Calculated properties

ZnAl2SnO6 (space group R3, No. 146), R3 order with 77% unlike pairs; PBEsol; formation energy -2.34 eV per atom
ZrPt2Se4Te2 (space group Cm); MACE-MPA-0 (machine-learned potential) (remark: doubtful: it includes the strain energy of another functional's geometry); formation energy -0.60 eV per atom